Within PBEsol, CoNiCuAl₃ (Amm2, No. 38) (strained +4.5% in shear between [100] and [001]) is found to have a theoretical E_g of 0.0 eV.